Formula & System & Theory & Remark & Isotropic hyperfine interaction with the indium-115 nucleus [MHz] & A_min(¹¹⁵In) (hyperfine principal value of smallest magnitude) [MHz] & Principal ¹¹⁵In hyperfine coupling constant of intermediate magnitude [MHz] & ¹¹⁵In hyperfine coupling tensor principal component (largest in magnitude) [MHz] \\
\hline
amorphous InGaZnO4 & In atom (neighbours O at 2.04, 2.07, 2.11, 2.15 and 2.20 Å; nearest metal Ga at 3.19 Å; 4.93 Å from the defect) at an O vacancy holding one H (charge 0; as H on metal; the missing O was bonded to 2 Ga and 1 Zn; nearest metals Zn at 1.8 Å, Ga at 1.9 Å, Ga at 1.9 Å, Zn at 3.2 Å and In at 3.3 Å) & LAK on r2SCAN geometries & not checked against measurements; a learned potential made the glass; it may ionize in a larger cell; the isotropic part lacks core polarization; this form is never the stable one in HSE06 & 79.0 & 77.0 & 77.0 & 84.0 \\